Simulation summary

| Formula | Space group | Functional | Distance to the next valence band [eV] |
|---|---|---|---|
| SrB2Se4 | Cc | r2SCAN meta-GGA | 0.19 |
| LiTl2ScF6 | Fm-3m | r2SCAN meta-GGA | 0.00 |
| LiTlCeBr6 | P-31c | r2SCAN+rVV10 | 0.42 |
| SrNa4Si2Te6 | C2 | r2SCAN+rVV10 | 0.05 |
| CaBa3F8 | I4/mmm | r2SCAN meta-GGA | 0.00 |
| Ag2RbF7 | C2/c | r2SCAN meta-GGA | 0.00 |
| Hg2K2TeO6 | C2/m | r2SCAN meta-GGA | 0.41 |
| AlK2Cl4F | P4/mmm | r2SCAN+rVV10 | 0.43 |
| Mg2Sr2P3 | C2/m | r2SCAN meta-GGA | 0.49 |
| BaZnSe2 | P42/m | r2SCAN+rVV10 | 0.54 |
| ZnCa2BaS4 | Cmcm | r2SCAN meta-GGA | 0.00 |
| C12H14CdCl2N2 | P21/c | r2SCAN+rVV10 | 0.00 |
| Rb2MgTe2O6 | R-3m | r2SCAN meta-GGA | 0.03 |
| TlRbB2Br8 | R-3 | r2SCAN+rVV10 | 0.00 |
| Zn2(SO3)(SO4) | P-1 | r2SCAN meta-GGA | 0.06 |
| RhAg3F6 | Fmmm | r2SCAN meta-GGA | 0.10 |
| Mg4CsSbAs2 | P4/mmm | r2SCAN+rVV10 | 0.02 |
| Ba2GeTe2S2 | P21/m | r2SCAN+rVV10 | 0.42 |
| Cs2RbHg2F7 | I4/mmm | r2SCAN meta-GGA | 0.00 |
| SrOHI | Pnma | r2SCAN meta-GGA | 0.00 |
| BiGa(SeO3)3 | P212121 | r2SCAN meta-GGA | 0.00 |
| TiSc2K2S6 | C2/m | r2SCAN meta-GGA | 0.00 |
| Rb2CsGeF7 | P4/mbm | r2SCAN meta-GGA | 0.00 |
| In2C3N6 | R-3c | r2SCAN meta-GGA | 0.00 |